First-principles data

Within PBEsol ΔSCF on r2SCAN+rVV10 geometries, a surface In atom (bonded to 5 O, and to N of the adsorbate; 0.9 Å below the adsorbate-free surface's top heavy atom) beside intact adsorbed aniline on bare (111) slab of bixbyite-phase In2O3 (θ = 0.56 nm⁻²) is found to have a binding energy offset of the indium 3d5/2 photoemission peak from the substrate's own peak of -0.09 eV.